{"compound": "ZrVSi", "space_group": "P4/nmm", "method": "r²SCAN+D4", "largest principal value of the plasma frequency tensor [eV]": 4.09, "ρλ product [10⁻¹⁶ Ω m²]": 16.9, "(ρλ)_min (best transport axis) [10⁻¹⁶ Ω m²]": 13.9, "resistivity × electron MFP, worst axis [10⁻¹⁶ Ω m²]": 29.2}
{"compound": "Hf3ZnN", "space_group": "Pm-3m", "method": "r²SCAN+rVV10", "largest principal value of the plasma frequency tensor [eV]": 4.03}
{"compound": "LaLuPt", "space_group": "P4/nmm, No. 129", "method": "r²SCAN+D4", "largest principal value of the plasma frequency tensor [eV]": 5.12, "ρλ product [10⁻¹⁶ Ω m²]": 12.6, "(ρλ)_min (best transport axis) [10⁻¹⁶ Ω m²]": 9.1, "resistivity × electron MFP, worst axis [10⁻¹⁶ Ω m²]": 15.6}
{"compound": "HfTeSe", "space_group": "P3m1, No. 156", "method": "r²SCAN+rVV10", "largest principal value of the plasma frequency tensor [eV]": 0.36}
{"compound": "NdW6Se8", "space_group": "R-3, No. 148", "method": "r²SCAN+rVV10", "largest principal value of the plasma frequency tensor [eV]": 1.97, "difference between the maximum and minimum plasma frequencies [eV]": 1.03}
{"compound": "NdW6Te8", "space_group": "R-3, No. 148", "method": "r²SCAN+rVV10", "largest principal value of the plasma frequency tensor [eV]": 1.83, "difference between the maximum and minimum plasma frequencies [eV]": 0.78}